Formula & Symmetry & System & Theory & Remark & Result \\
\hline
β-silicon nitride & - & Re replacing Si, net spin moment: 1 μB for charge 0, 0 μB for charge -1 & r²SCAN & - & mass-weighted displacement ΔQ between charge states 0 and -1 1.68 amu^½ Å; largest atomic displacement between the 0 and -1 charge states 0.10 Å \\
alpha-aluminum oxide & #167 & Ir replacing Al, net spin moment: 1 μB for charge -1, 2 μB for charge -2 & HSE06 & one charge is never the lowest (negative U); the spin is unsure & mass-weighted displacement ΔQ between charge states -1 and -2 2.95 amu^½ Å; largest atomic displacement between the -1 and -2 charge states 0.17 Å \\
V_O near the a-Al2O3/a-InGaZn4O7 interface & - & site in the amorphous Al2O3 film, 3.0 Å off interface 1, CN = 3 (Al) & HSE06 & one site in one model; one charge is only metastable; the defect moves or rebonds away from this site; not converged with the cell's size; a lower structure may be missing; this method missed its lab check; includes rebonding & mass-weighted displacement ΔQ between charge states +2 and 0 22.9 amu^½ Å \\
monoclinic HfO2 & P21/c & F on O's site next to interstitial H, on the O site with 3 Hf neighbours at a mean 2.08 Å, net spin 1 μB at charge +1 and 0 μB at charge 0, in a metastable form at charge 0 & HSE06 & one charge is never the lowest (negative U) & mass-weighted displacement ΔQ between charge states +1 and 0 2.17 amu^½ Å; largest atomic displacement between the +1 and 0 charge states 0.12 Å \\